First-principles data

LaBiO4(001) surface (space group C2/c, no. 15), 8.3 Å thick film by r2SCAN+D3(BJ)-ATM → electron affinity 4.73 eV